First-principles data

HfI4 adsorbed on a full inhibitor layer of trimethoxy(propyl)silane (bound by Si(nPr)(OMe)3 + H* → SiC5H13O2* + CH4O; 2.5 per nm²) on OH-terminated amorphous HfO2 (6.7 OH nm⁻²) (1.19 nm² surface unit cell) was studied in transition-state theory on HSE06-D3(BJ)//r2SCAN+rVV10 (remark: not checked against measurements; one patch of a glass that a learned potential made; with estimated vibrations), where its log10 of the first-order rate constant for molecular desorption in s⁻¹ at 150 °C equals 9.8, its log10 of the first-order rate constant for molecular desorption in s⁻¹ at 250 °C equals 11.4 and its log10 of the first-order rate constant for molecular desorption in s⁻¹ at 350 °C equals 12.4.

Within HISS, F_i in a-In-Ga-O (In:Ga = 1:5) (fluoride site at q = -1, bond lengths F–Ga 1.95 Å and F–In 2.30 Å, E_F at the CBM, referenced to ½F2) (remark: a learned potential made the glass; not checked against measurements; one site in one model) is found to have an E_f (q = -1) of -4.00 eV.

Within CCSD(T)//ωB97X-D3(BJ), the C2HF⁺ + H + 2e⁻ channel in electron ionization of gas-phase CH2=CF (parent molecule: 1-fluorovinyl radical) (remark: not checked against measurements) is found to have a thermochemical threshold at 0 K of 13.34 eV.

the conversion of adsorbed CH2C(O)CHNCH2O and adsorbed oxygen into adsorbed CH2C(O)CHNCHO and adsorbed OH on Cu(111) was studied in rev-vdW-DF2 (remark: this method missed its lab check), where its activation energy E_a (reference: reactants adsorbed separately) equals 0.84 eV.